Relaxed structures from a DFT study of atomic H adsorbed on Si-terminated Mo3Si(110) precovered with 11.8 Si per nm²

They can include metastable forms and reference structures, such as a clean host or a free molecule. Learned potentials proposed many of the starting structures, and made any amorphous part.

A slab (HMo48Si40), relaxed in rev-vdW-DF2 with the first 32 atoms held:
89
Lattice="11.9807 0 0 -3.9936 11.2955 0 0 0 22.5" pbc="T T F"
Si 5.99 0 6
Si 9.984 1.412 6
Si 1.997 2.824 6
Si 5.99 4.236 6
Si -1.997 5.648 6
Si 1.997 7.06 6
Si 5.99 8.472 6
Si -1.997 9.884 6
Mo 0.499 0.706 6.865
Mo 3.494 0.706 6.865
Mo -0.499 3.53 6.865
Mo 8.486 3.53 6.865
Mo 4.493 6.354 6.865
Mo 7.488 6.354 6.865
Mo 0.499 9.178 6.865
Mo 3.494 9.178 6.865
Mo 7.987 0.706 7.729
Mo 5.99 2.118 7.729
Mo 3.994 3.53 7.729
Mo 1.997 4.942 7.729
Mo 0 6.354 7.729
Mo -1.997 7.766 7.729
Mo 7.987 9.178 7.729
Mo 5.99 10.589 7.729
Mo 1.498 2.118 8.594
Mo 10.483 2.118 8.594
Mo 6.489 4.942 8.594
Mo 9.485 4.942 8.594
Mo 2.496 7.766 8.594
Mo 5.491 7.766 8.594
Mo -1.498 10.589 8.594
Mo 1.498 10.589 8.594
Si 7.981 2.825 9.447
Si 0.005 4.224 9.427
Si -0.01 8.48 9.426
Si 3.994 9.877 9.428
Si 0.009 0.009 9.458
Si 3.987 1.391 9.466
Si 4.006 5.659 9.455
Si 7.976 7.05 9.453
Mo 9.44 0.674 10.306
Mo 6.52 0.76 10.334
Mo 5.459 3.48 10.314
Mo 2.545 3.566 10.309
Mo 1.463 6.314 10.292
Mo -1.477 6.393 10.31
Mo -2.542 9.114 10.306
Mo 6.535 9.208 10.316
Mo 9.984 3.53 11.128
Mo 7.984 4.93 11.128
Mo 2.011 9.155 11.102
Mo 2 0.693 11.178
Mo 0.015 2.119 11.165
Mo 6.007 6.355 11.175
Mo 4.021 7.765 11.166
Mo -0.001 10.548 11.166
Mo 0.398 4.847 12.069
Mo 3.503 5.066 12.116
Mo -0.4 7.884 12.099
Mo 4.378 10.479 12.091
Mo 7.501 10.706 12.118
Mo 4.495 1.999 12.181
Mo 7.571 2.253 12.204
Mo 8.502 7.651 12.229
Si 9.895 1.318 12.747
Si 5.826 4.186 12.75
Si -1.949 5.674 12.747
Si 1.912 6.98 12.737
Si -2.113 9.819 12.735
Si 2.028 11.284 12.725
Si 2.126 2.965 12.766
Si 6.115 8.609 12.787
Si 0.663 1.033 13.644
Si 4.659 6.72 13.645
Si 3.023 0.699 13.659
Si -0.489 3.14 13.666
Si 9.139 3.656 13.652
Si 7.016 6.304 13.683
Si 3.3 8.821 13.666
Si 0.894 9.377 13.688
Si -0.009 6.286 14.225
Si 7.956 0.547 14.266
Si -1.922 7.824 14.333
Si 5.919 1.917 14.376
Si 2.084 4.955 14.354
Si 6.097 10.563 14.368
Si 7.096 4.016 14.793
Si -1.004 9.973 15.001
H -1.236 10.446 16.414

A slab (HMo48Si40), relaxed in rev-vdW-DF2 with the first 32 atoms held:
89
Lattice="11.9807 0 0 -3.9936 11.2955 0 0 0 22.5" pbc="T T F"
Si 5.99 0 6
Si 9.984 1.412 6
Si 1.997 2.824 6
Si 5.99 4.236 6
Si -1.997 5.648 6
Si 1.997 7.06 6
Si 5.99 8.472 6
Si -1.997 9.884 6
Mo 0.499 0.706 6.865
Mo 3.494 0.706 6.865
Mo -0.499 3.53 6.865
Mo 8.486 3.53 6.865
Mo 4.493 6.354 6.865
Mo 7.488 6.354 6.865
Mo 0.499 9.178 6.865
Mo 3.494 9.178 6.865
Mo 7.987 0.706 7.729
Mo 5.99 2.118 7.729
Mo 3.994 3.53 7.729
Mo 1.997 4.942 7.729
Mo 0 6.354 7.729
Mo -1.997 7.766 7.729
Mo 7.987 9.178 7.729
Mo 5.99 10.589 7.729
Mo 1.498 2.118 8.594
Mo 10.483 2.118 8.594
Mo 6.489 4.942 8.594
Mo 9.485 4.942 8.594
Mo 2.496 7.766 8.594
Mo 5.491 7.766 8.594
Mo -1.498 10.589 8.594
Mo 1.498 10.589 8.594
Si 7.978 2.818 9.44
Si 0.002 4.224 9.422
Si 7.978 7.05 9.45
Si -0.013 8.475 9.441
Si 3.995 9.87 9.434
Si 0.008 0.014 9.456
Si 3.985 1.395 9.458
Si 4.001 5.654 9.45
Mo 9.449 0.662 10.299
Mo 6.534 0.753 10.342
Mo 5.456 3.466 10.312
Mo 2.545 3.561 10.308
Mo 1.458 6.319 10.294
Mo -1.467 6.41 10.329
Mo -2.548 9.133 10.321
Mo 6.538 9.221 10.309
Mo 9.978 3.537 11.107
Mo 7.975 4.92 11.116
Mo 1.988 9.169 11.124
Mo -0.011 10.568 11.129
Mo 1.986 0.682 11.174
Mo 0.014 2.122 11.177
Mo 5.983 6.331 11.153
Mo 3.996 7.76 11.165
Mo 0.398 4.839 12.069
Mo 3.492 5.044 12.136
Mo 4.394 10.472 12.112
Mo 4.505 1.959 12.19
Mo 7.594 2.254 12.215
Mo 8.498 7.604 12.186
Mo -0.415 7.899 12.186
Mo 7.466 10.701 12.226
Si 9.928 1.386 12.691
Si 2.135 2.92 12.748
Si 5.826 4.157 12.734
Si -1.941 5.637 12.721
Si 1.91 6.954 12.745
Si 6.117 8.525 12.698
Si 2.058 11.289 12.744
Si -2.164 9.796 12.756
Si 3.053 0.595 13.662
Si 0.72 0.998 13.699
Si -0.412 3.123 13.706
Si 9.189 3.634 13.672
Si 7.043 6.238 13.651
Si 4.699 6.639 13.659
Si 3.489 8.735 13.672
Si 1.144 9.283 13.653
Si 5.938 10.572 14.216
Si 7.965 0.678 14.278
Si -0.012 6.226 14.257
Si 5.87 1.925 14.393
Si 2.063 4.839 14.368
Si -2.072 7.558 14.371
Si 7.126 3.994 14.773
Si -0.882 9.652 14.812
H 5.935 9.843 15.528

A slab (HMo48Si40), relaxed in rev-vdW-DF2 with the first 32 atoms held:
89
Lattice="11.9807 0 0 -3.9936 11.2955 0 0 0 22.5" pbc="T T F"
Si 5.99 0 6
Si 9.984 1.412 6
Si 1.997 2.824 6
Si 5.99 4.236 6
Si -1.997 5.648 6
Si 1.997 7.06 6
Si 5.99 8.472 6
Si -1.997 9.884 6
Mo 0.499 0.706 6.865
Mo 3.494 0.706 6.865
Mo -0.499 3.53 6.865
Mo 8.486 3.53 6.865
Mo 4.493 6.354 6.865
Mo 7.488 6.354 6.865
Mo 0.499 9.178 6.865
Mo 3.494 9.178 6.865
Mo 7.987 0.706 7.729
Mo 5.99 2.118 7.729
Mo 3.994 3.53 7.729
Mo 1.997 4.942 7.729
Mo 0 6.354 7.729
Mo -1.997 7.766 7.729
Mo 7.987 9.178 7.729
Mo 5.99 10.589 7.729
Mo 1.498 2.118 8.594
Mo 10.483 2.118 8.594
Mo 6.489 4.942 8.594
Mo 9.485 4.942 8.594
Mo 2.496 7.766 8.594
Mo 5.491 7.766 8.594
Mo -1.498 10.589 8.594
Mo 1.498 10.589 8.594
Si 3.986 1.408 9.446
Si 7.97 2.817 9.441
Si -0.005 4.221 9.431
Si -0.017 8.458 9.426
Si 3.982 9.87 9.432
Si 0.007 0.024 9.465
Si 4.005 5.665 9.465
Si 7.977 7.048 9.451
Mo 9.45 0.663 10.294
Mo 5.442 3.465 10.319
Mo 2.555 3.572 10.302
Mo 1.471 6.297 10.285
Mo -1.479 6.407 10.349
Mo -2.553 9.117 10.302
Mo 6.55 9.218 10.297
Mo 6.527 0.761 10.352
Mo 9.954 3.533 11.127
Mo 7.963 4.926 11.102
Mo 1.954 9.171 11.136
Mo -0.023 10.581 11.07
Mo 1.978 0.689 11.161
Mo 0.014 2.155 11.213
Mo 5.971 6.334 11.166
Mo 4.006 7.795 11.213
Mo 0.397 4.878 12.075
Mo -0.368 7.943 12.109
Mo 4.389 10.505 12.061
Mo 4.537 1.912 12.22
Mo 7.611 2.265 12.208
Mo 3.478 5.017 12.21
Mo 8.522 7.567 12.241
Mo 7.462 10.68 12.211
Si 9.944 1.32 12.716
Si 2.172 2.864 12.7
Si 5.845 4.136 12.716
Si 1.963 6.964 12.712
Si 6.162 8.524 12.695
Si -2.142 9.794 12.673
Si -1.932 5.601 12.765
Si 2.038 11.215 12.751
Si 3.079 0.517 13.689
Si 0.749 0.912 13.7
Si 7.06 6.202 13.687
Si 4.729 6.55 13.706
Si 9.411 3.482 13.757
Si 1.411 9.083 13.793
Si -0.103 3.128 13.865
Si 3.913 8.773 13.885
Si 7.942 0.588 14.246
Si 0.004 6.316 14.238
Si 5.931 1.93 14.391
Si 1.888 4.667 14.421
Si -2.189 7.505 14.444
Si 5.89 10.341 14.42
Si -0.776 9.462 14.613
Si 7.266 3.922 14.677
H 9.268 7.045 15.784

A slab (Mo48Si40), relaxed in rev-vdW-DF2 with the first 32 atoms held:
88
Lattice="11.9807 0 0 -3.9936 11.2955 0 0 0 22.5" pbc="T T F"
Si 5.99 0 6
Si 9.984 1.412 6
Si 1.997 2.824 6
Si 5.99 4.236 6
Si -1.997 5.648 6
Si 1.997 7.06 6
Si 5.99 8.472 6
Si -1.997 9.884 6
Mo 0.499 0.706 6.865
Mo 3.494 0.706 6.865
Mo -0.499 3.53 6.865
Mo 8.486 3.53 6.865
Mo 4.493 6.354 6.865
Mo 7.488 6.354 6.865
Mo 0.499 9.178 6.865
Mo 3.494 9.178 6.865
Mo 7.987 0.706 7.729
Mo 5.99 2.118 7.729
Mo 3.994 3.53 7.729
Mo 1.997 4.942 7.729
Mo 0 6.354 7.729
Mo -1.997 7.766 7.729
Mo 7.987 9.178 7.729
Mo 5.99 10.589 7.729
Mo 1.498 2.118 8.594
Mo 10.483 2.118 8.594
Mo 6.489 4.942 8.594
Mo 9.485 4.942 8.594
Mo 2.496 7.766 8.594
Mo 5.491 7.766 8.594
Mo -1.498 10.589 8.594
Mo 1.498 10.589 8.594
Si 7.977 2.824 9.44
Si 0 4.223 9.427
Si -0.01 8.472 9.439
Si 3.993 9.872 9.427
Si 0.008 0.011 9.456
Si 3.986 1.401 9.453
Si 4.002 5.659 9.456
Si 7.979 7.048 9.453
Mo 9.445 0.672 10.298
Mo 6.525 0.758 10.331
Mo 5.452 3.472 10.316
Mo 2.544 3.565 10.307
Mo 1.458 6.321 10.298
Mo -1.462 6.406 10.331
Mo -2.536 9.12 10.316
Mo 6.538 9.213 10.307
Mo 9.975 3.524 11.122
Mo 7.974 4.922 11.121
Mo 1.987 9.172 11.121
Mo -0.013 10.57 11.12
Mo 1.992 0.69 11.162
Mo 0.011 2.121 11.178
Mo 5.985 6.338 11.162
Mo 4.004 7.769 11.176
Mo 0.4 4.841 12.071
Mo 3.492 5.046 12.141
Mo 4.394 10.487 12.073
Mo 7.487 10.693 12.14
Mo 4.5 1.963 12.189
Mo 7.579 2.252 12.194
Mo 8.492 7.611 12.188
Mo -0.408 7.9 12.194
Si 9.909 1.313 12.745
Si 2.132 2.922 12.747
Si 5.825 4.156 12.738
Si -1.943 5.634 12.723
Si 1.922 6.961 12.745
Si 6.125 8.57 12.748
Si -2.162 9.802 12.739
Si 2.051 11.283 12.723
Si 3.045 0.602 13.659
Si 0.703 0.987 13.665
Si -0.431 3.114 13.695
Si 9.18 3.608 13.662
Si 7.035 6.254 13.66
Si 4.694 6.635 13.665
Si 3.561 8.761 13.695
Si 1.192 9.258 13.661
Si 7.971 0.565 14.258
Si -0.017 6.214 14.258
Si 5.922 1.909 14.378
Si 2.057 4.828 14.374
Si -2.067 7.555 14.38
Si 6.055 10.48 14.373
Si 7.129 3.996 14.772
Si -0.857 9.642 14.774
